crystal & system & theory & aluminum-27 nuclear quadrupole coupling eQV_zz/h [MHz] & net spin within the atom's Voronoi cell [electrons] \\
\hline
2H-aluminum nitride & defect pair of a substitutional oxygen impurity at the nitrogen site and a substitutional hafnium impurity at the aluminum site, charge +1, spin 1/2, about C1 symmetry, nucleus: Al with 4 N at 1.88 to 1.90 Å, 5.28 Å from the atom with the most spin & DD-PBE0 on HSE06 geometries & -1.78 & 0.010 \\